Calculated properties

Σ59 (7-13)[11-2] symmetric tilt grain boundary in diamond-cubic Si by GGA-PBEsol (remark: from thin grains and few k-points, so it can be tenths of an eV off) -> energy of the highest occupied state relative to the bulk valence-band top -0.01 eV, lowest unoccupied level relative to the bulk CBM 0.20 eV
Σ5 (210)[001] symmetric tilt grain boundary in diamond-cubic Ge by r²SCAN (remark: from thin grains and few k-points, so it can be tenths of an eV off) -> energy of the highest occupied state relative to the bulk valence-band top -0.10 eV, lowest unoccupied level relative to the bulk CBM 0.02 eV
Σ7 (111) twist grain boundary in rock-salt MgO by GGA-PBEsol (remark: from thin grains and few k-points, so it can be tenths of an eV off; the two grains' band edges are offset, which narrows the gap) -> energy of the highest occupied state relative to the bulk valence-band top 0.03 eV, lowest unoccupied level relative to the bulk CBM -0.02 eV